Intact adsorbed HNEt2 on (-111)-oriented monoclinic HfO2 after surface hydroxylation (2.3 × 10¹⁴ terminal and 2.3 × 10¹⁴ bridging OH groups/cm²) (adsorption density 0.76 nm⁻²) was studied in r²SCAN on r²SCAN+rVV10 geometries, where its change in vacuum level on adsorption (after minus before) equals -0.53 eV.